ScYS3 (Pnma) by HSE06 => calculated bandgap energy 2.8 eV